Computed values

With r²SCAN, we obtain for Li2HgSiO4 (I-42m) a shear modulus of 43 GPa and a modulus of elasticity of 112 GPa.
With r²SCAN, we obtain for zincblende CoN a shear modulus of 55 GPa and a modulus of elasticity of 151 GPa.
Calculations on AuPtTe4 (#10) with r2SCAN+rVV10 yield a shear modulus of 32 GPa and a modulus of elasticity of 78 GPa.
Calculations on BeMnB3 (#31) with r²SCAN yield a shear modulus of 216 GPa and a modulus of elasticity of 498 GPa.
Calculations on Ni3Co2Ti4ScLi3Ge5 (#5) with r2SCAN+rVV10 yield a shear modulus of 94 GPa and a modulus of elasticity of 232 GPa.
Calculations on Cr2MnNiO6 (#146) with r2SCAN+U yield a shear modulus of 120 GPa and a modulus of elasticity of 306 GPa.
With r²SCAN, we obtain for WAl2O6 (#136) a shear modulus of 144 GPa and a modulus of elasticity of 361 GPa.
Calculations on BiLaCa3Te3 (#123) with r²SCAN yield a shear modulus of 27 GPa and a modulus of elasticity of 66 GPa.
Calculations on InMgPbNaSe4 (#74) with r²SCAN yield a shear modulus of 30 GPa and a modulus of elasticity of 77 GPa.
With r²SCAN, we obtain for NiTaB (#62) a shear modulus of 186 GPa and a modulus of elasticity of 461 GPa.
With r2SCAN+rVV10, we obtain for GaTlO2 (#5) a shear modulus of 20.9 GPa and a modulus of elasticity of 57.3 GPa.
Calculations on InZnCdSbTe2 (#9) with r2SCAN+rVV10 yield a shear modulus of 19 GPa and a modulus of elasticity of 50 GPa.
With r²SCAN, we obtain for AlReO4 (C2/m) a shear modulus of 146 GPa and a modulus of elasticity of 369 GPa.
Calculations on VNb3O8 (#115) with r²SCAN yield a shear modulus of 64 GPa and a modulus of elasticity of 166 GPa.
With r²SCAN, we obtain for GdAgTi2O6 (Cmc21) a shear modulus of 61 GPa and a modulus of elasticity of 158 GPa.
With r²SCAN, we obtain for Ta2NaCN2 (#164) a shear modulus of 115 GPa and a modulus of elasticity of 287 GPa.